compound; space group; system; method; remark; top zone-centre optical mode [cm⁻¹]
Pd2Fe2Co3; R3m; -; SevenNet-0 (machine-learned potential); without LO-TO splitting; 342
MgCd3TeSe3; #160; -; GGA-PBEsol; without LO-TO splitting; 270
Fe8Al; #139; -; PET-OMat-S (machine-learned potential); without LO-TO splitting; 330
Co6PdNi; Pmm2; -; EAM (force field); without LO-TO splitting; 307
Sn3N4; #62; -; r²SCAN; without LO-TO splitting; 751
NaCu3Se2; #166; -; PET-OMat-S (machine-learned potential); without LO-TO splitting; 201
Ni7Ag2; P-62m; -; EAM (force field); without LO-TO splitting; 275
GeSi5; #164; uniaxial [0001] strain of +1%; GFN1-xTB (tight binding); without LO-TO splitting; 442
Hf10PdPt; C2/m; -; GGA-PBEsol; without LO-TO splitting; 164
NpP; #221; -; HSE; "doubtful; without LO-TO splitting"; 150
Zr4GaSi; #97; -; HSE; without LO-TO splitting; 306
Fe2PtNi3; #166; -; EAM (force field); without LO-TO splitting; 304
Al3N2As; #119; -0.75% equibiaxial strain in (001); PET-OMAD-S (machine-learned potential); without LO-TO splitting; 604
MnFe2PdNi2; #99; -; GGA-PBEsol; without LO-TO splitting; 284
TaPt2Al5; #139; -; HSE; without LO-TO splitting; 360
Sr2SH2; #139; -; PET-MAD-S 1.6 (machine-learned potential); without LO-TO splitting; 1005
PbZrN2; #122; -; GGA-PBEsol; without LO-TO splitting; 758
Y2TaN3O; Immm; -; HISS; without LO-TO splitting; 798
Hf3Pt; #63; -; PET-OMat-S (machine-learned potential); without LO-TO splitting; 157
La2NiPtGa4Al8; #139; -; GGA-PBEsol; without LO-TO splitting; 369
La6FeCoSn2; #107; -; SevenNet-l3i5 (machine-learned potential); "doubtful; without LO-TO splitting"; 190
TiAg2Al; P4/mmm; -; PET-OMat-S (machine-learned potential); without LO-TO splitting; 223
HfRhPtZn; #119; -; PET-OMat-S (machine-learned potential); without LO-TO splitting; 181
CaAuLi3; #107; -; GGA-PBEsol; without LO-TO splitting; 357
ZrTl6; #225; -; PET-MAD-S 1.6 (machine-learned potential); without LO-TO splitting; 147
HfMo2Sn; #11; -; PET-OMat-S (machine-learned potential); without LO-TO splitting; 255
Y2TiIr3; #123; -; PET-MAD-S 1.6 (machine-learned potential); without LO-TO splitting; 281
MgCd2HgS4; #156; -; GGA-PBEsol; without LO-TO splitting; 351
HgPbSeTe; R3m; -; GGA-PBEsol; without LO-TO splitting; 144
PbSiCl6; #225; -; PET-MAD-S 1.6 (machine-learned potential); without LO-TO splitting; 357
Ta2Co7; #12; -; MACE-MPA-0 (machine-learned potential); without LO-TO splitting; 360
Cd4ZnGaN2; P-6m2; -; PET-OMat-S (machine-learned potential); without LO-TO splitting; 327